Compound & Case & Functional & Remark & Result \\
\hline
splitting of Al(C$_2$H$_5$)$_2$* into Al(C$_2$H$_5$)* + C$_2$H$_5$* on the mixed aluminum/nickel-terminated NiAl(110) surface & - & harmonic transition-state theory on RPBE//rev-vdW-DF2 & the saddle has no imaginary mode on a rigid slab & log10(k$_1$/s⁻¹), forward step, T = 200 °C 5.0; log10(k$_1$/s⁻¹), forward step, T = 300 °C 6.1; log10(k$_1$/s⁻¹), forward step, T = 400 °C 6.9; log10 of the reverse rate constant in s⁻¹ at 300 °C, per site at unit coverages 8.7 \\
the reaction Ru(tmm)(CO)2* → Ru(tmm)(CO)* + CO* on Ru(10-15) & tmm: trimethylenemethane & harmonic transition-state theory on RPBE//rev-vdW-DF2 & - & log10(k$_1$/s⁻¹), forward step, T = 200 °C 13.0; log10(k$_1$/s⁻¹), forward step, T = 300 °C 13.1; log10(k$_1$/s⁻¹), forward step, T = 400 °C 13.1; log10 of the reverse rate constant in s⁻¹ at 300 °C, per site at unit coverages 10.1 \\
reaction HCl* → Cl* + H* on Si-terminated C54-TiSi2(111) precovered with 7.3 Cl per nm² & 1.36 nm² cell & harmonic transition-state theory on RPBE//rev-vdW-DF2 & the surface itself rearranges; the layer rearranges into a lower form than its reference; the layer has a lower arrangement that the search missed; counts from the reactant's rearranged layer; the top may be too high, as its layer is in a higher form than the reactant's; may include a further rebuilding of the surface; the reactant is unbound in this method, so this means little & log10(k$_1$/s⁻¹), forward step, T = 200 °C 9.4; log10(k$_1$/s⁻¹), forward step, T = 300 °C 9.8; log10(k$_1$/s⁻¹), forward step, T = 400 °C 10.0 \\
H-transfer step from adsorbed CH$_3$CH$_2$CH$_2$CH$_3$ to the Co(0001) surface, CH$_3$CH$_2$CH$_2$CH$_3$* → CH$_3$CH$_2$CH$_2$CH$_2$* + H* & - & harmonic transition-state theory on optB88-vdW//rev-vdW-DF2 & the same calculation in rev-vdW-DF2 missed its lab check on barriers & log10(k$_1$/s⁻¹), forward step, T = 200 °C 3.1; log10(k$_1$/s⁻¹), forward step, T = 300 °C 4.7; log10(k$_1$/s⁻¹), forward step, T = 400 °C 5.8; log10 of the reverse rate constant in s⁻¹ at 300 °C, per site at unit coverages 6.5; log10 of the reactive sticking coefficient at 300 °C -6.2 \\
reaction Ru(C6H6)* → Ru(cyclo[CCHCHCHCHCH])* + H* on Ru/Si-terminated CsCl-type RuSi(110) & - & harmonic transition-state theory on RPBE//rev-vdW-DF2 & - & log10(k$_1$/s⁻¹), forward step, T = 200 °C -7.5; log10(k$_1$/s⁻¹), forward step, T = 300 °C -4.0; log10(k$_1$/s⁻¹), forward step, T = 400 °C -1.6; log10 of the reverse rate constant in s⁻¹ at 300 °C, per site at unit coverages 9.6 \\
the reaction Ni(iPr-dad)* → Ni* + iPr-dad* on Ni(111) & iPr-dad: 1,4-diisopropyl-1,4-diazabutadiene & harmonic transition-state theory on RPBE//rev-vdW-DF2 & - & log10(k$_1$/s⁻¹), forward step, T = 200 °C 3.4; log10(k$_1$/s⁻¹), forward step, T = 300 °C 5.0; log10(k$_1$/s⁻¹), forward step, T = 400 °C 6.2; log10 of the reverse rate constant in s⁻¹ at 300 °C, per site at unit coverages 9.5 \\
C$_2$H$_4$(a) → 2 CH$_2$(a) step on a tetragonal MoSi$_2$(112) slab with Si termination & - & harmonic transition-state theory on rev-vdW-DF2 & this method missed its lab check on barriers & log10(k$_1$/s⁻¹), forward step, T = 200 °C -3.4; log10(k$_1$/s⁻¹), forward step, T = 300 °C -0.4; log10(k$_1$/s⁻¹), forward step, T = 400 °C 1.6; log10 of the reverse rate constant in s⁻¹ at 300 °C, per site at unit coverages 0.4; log10 of the reactive sticking coefficient at 300 °C -6.5 \\
AlH(CH$_3$)F* → AlH(CH$_3$)* + F* on Al/Rh-terminated RhAl(110) & - & harmonic transition-state theory on optB88-vdW//rev-vdW-DF2 & the same calculation in rev-vdW-DF2 missed its lab check on barriers; the saddle has no imaginary mode on a rigid slab & log10(k$_1$/s⁻¹), forward step, T = 200 °C 2.6; log10(k$_1$/s⁻¹), forward step, T = 300 °C 4.4; log10(k$_1$/s⁻¹), forward step, T = 400 °C 5.7; log10 of the reactive sticking coefficient at 300 °C 0.0 \\